Computed values

| Formula | Space group | Case | Functional | Remark | Substitution energy [eV] |
|---|---|---|---|---|---|
| CaTi2O4 | #63 | Ca-site Sc, substitution level 1/6 | r2SCAN | - | 0.5 |
| MnBi2GeS6 | #146 | Bi-site Mg (site 1 of 2), substitution level 1/6 | BEEF-vdW | not the ground state; doubtful: it includes the strain energy of another functional's geometry | -1.4 |
| V4MnAl | #123 | vanadium-site Nb (next to 4 Al, 1 Mn and 9 V), substitution level 1/16 | r2SCAN | - | 0.3 |
| Sc3InAl2N6 | #47 | Al-site Sn, substitution level 1/8 | vdW-DF2 | doubtful: it includes the strain energy of another functional's geometry | 4.7 |
| Nb2Pd | Fmmm | W substituting for Nb, 1 in 18 | PET-OMat-S (machine-learned potential) | - | 0.4 |
| Ba2HfSe4 | #11 | Hf-site Lu, substitution level 1/4 | PBEsol | doubtful | 0.7 |
| chalcopyrite AgGaTe2 | - | Ga-site P, substitution level 1/8 | MS-B86bl | doubtful: it includes the strain energy of another functional's geometry | 2.4 |
| ZrNbGa | #139 | Ga-site Zn, substitution level 1/10 | r2SCAN | - | 1.2 |
| Y2IrSi2 | C2/m | Ge substituting for Si (next to 1 Ir, 1 Si and 7 Y), 1 in 12 | r²SCAN+rVV10 | - | -0.1 |
| L12-ordered CrPt3 | - | Cr-site In, substitution level 1/8 | PET-OMat-S (machine-learned potential) | - | -0.3 |
| Ga4N3P | #6 | N-site C (site 3 of 3), substitution level 1/12 | SevenNet-0+D3(BJ) (machine-learned potential) | - | 1.4 |
| MgZn3W4O16 | #3 | O-site Se (site 8 of 8), substitution level 1/32 | LDA | doubtful: it includes the strain energy of another functional's geometry | 5.6 |
| ZrTe | #187 | Zr-site W, substitution level 1/18 | HSE06 | - | 4.7 |
| Sc3ZrN4 | #65 | N-site C (next to 4 Sc and 2 Zr), substitution level 1/16 | HSE06 | - | 2.3 |
| cinnabar-type HgSe | P3221 | Mo substituting for Hg, 1 in 12 | rVV10 | doubtful | 1.3 |
| Ga3AlP3As | #25 | P-site Se (site 3 of 6), substitution level 1/12 | PBEsol | - | 0.7 |
| In2GaAl2As5 | #119 | Al-site Zn, substitution level 1/6 | r²SCAN+D3(BJ)-ATM | - | 1.3 |
| La3BiO7 | #63 | La-site Lu (7-fold site), substitution level 1/12 | mBEEF | doubtful: it includes the strain energy of another functional's geometry | 0.2 |
| KNa2LaCl6 | R3 | Li substituting for Na (site 1 of 2), 1 in 6 | r²SCAN+D3(BJ) | doubtful: it includes the strain energy of another functional's geometry | 0.1 |
| Sc5GeTe5 | P-1 | Br substituting for Te (site 3 of 3), 1 in 15 | PBEsol | - | -0.3 |
| Al6Ge5 | #167 | Ge-site As (6-fold site), substitution level 1/30 | HSE06 | - | 0.1 |
| cubic BaSi2 | - | Si-site S, substitution level 1/32 | PET-OMat-S (machine-learned potential) | - | -1.1 |
| Pt5S4Se5Te | P3m1 | In substituting for Pt (site 3 of 5), 1 in 15 | r²SCAN+D3(BJ)-ATM | - | 0.1 |
| HfZrTa2Ge2 | I4mm | V substituting for Ta, 1 in 10 | HSE06 | - | -0.3 |